melt-quenched amorphous zirconium aluminum silicon hafnium oxynitride (Zr0.52Al0.24Si0.19Hf0.05O1.02N0.574) / r²SCAN+rVV10 (remark: a learned potential made the glass; this method failed its lab check; its conductivities tend to be low) / kAF (T = 600 K) 1.13 W/mK
a-W0.64Si0.36 / DFT (r2SCAN) (remark: a learned potential made the glass; this method failed its lab check) / total thermal conductivity λ at T = 100 K 1.68 W/mK / total thermal conductivity λ at T = 150 K 2.37 W/mK / total thermal conductivity λ at T = 200 K 3.04 W/mK / total thermal conductivity λ at T = 250 K 3.70 W/mK / total thermal conductivity λ at T = 400 K 5.72 W/mK / total thermal conductivity λ at T = 500 K 7.10 W/mK
melt-quenched amorphous Sn0.76Mg0.18Ga0.06Ox / r²SCAN+rVV10 (remark: a learned potential made the glass) / Cahill–Pohl κ_min at 300 K 1.0 W/mK / high-temperature amorphous limit of thermal conductivity (Cahill–Pohl) 1.2 W/mK / speed of sound (longitudinal) 5.48 km/s / shear wave speed 2.90 km/s
a-Fe0.74B0.2P0.06 / DFT (r2SCAN) (remark: a learned potential made the glass) / constant-volume specific heat (harmonic approximation, 500 K) 0.517 J g⁻¹ K⁻¹ / constant-volume specific heat (harmonic approximation, 600 K) 0.526 J g⁻¹ K⁻¹